Crystal; Space group; Theory; Result
CLa₂RuZn; No. 123; DFT-r2SCAN; resistivity times mean free path along worst axis 19.2 ×10⁻¹⁶ Ω m²
N₃Sr₂V; No. 15; DFT-HSE06; "calculated least direct gap 2.55 eV; calculated band gap with spin-orbit coupling 2.55 eV"
MgTiI4; P2/m; DFT-HSE06; sizes of the largest moments within atomic spheres (Ti) 1.68 μB
AuRbSe₂Zn; No. 67; r2SCAN+rVV10; distance to the next valence band 0.54 eV